## cesium copper phosphide Cs2CuP (Cmcm, orthorhombic), temperature: 300
r2SCAN meta-GGA results
four-phonon scattering fraction for heat-carrying modes at 300 K from the Boltzmann transport equation with r2SCAN: 16 %
phonon mean-free-path at a normalised accumulated thermal conductivity of 0.5 at 300 K (Peierls–Boltzmann equation, r²SCAN): 5.3 nm

## baddeleyite-type tantalum oxynitride, temperature: 300
r2SCAN meta-GGA results
four-phonon scattering fraction for heat-carrying modes at 300 K from the Boltzmann transport equation with r2SCAN: 3 %
phonon mean-free-path at a normalised accumulated thermal conductivity of 0.5 at 300 K (Peierls–Boltzmann equation, r²SCAN): 68.8 nm

## cesium barium iodide CsBaI3 (Pnma, orthorhombic), temperature: 300
r²SCAN+rVV10 results
four-phonon scattering fraction for heat-carrying modes at 300 K from the Boltzmann transport equation with r2SCAN: 10 %
phonon mean-free-path at a normalised accumulated thermal conductivity of 0.5 at 300 K (Peierls–Boltzmann equation, r²SCAN): 10.2 nm

## cadmium uranium oxide Cd3UO6 (P2_1/c, monoclinic), temperature: 300
r2SCAN meta-GGA results
four-phonon scattering fraction for heat-carrying modes at 300 K from the Boltzmann transport equation with r2SCAN: 29 %
phonon mean-free-path at a normalised accumulated thermal conductivity of 0.5 at 300 K (Peierls–Boltzmann equation, r²SCAN): 2.0 nm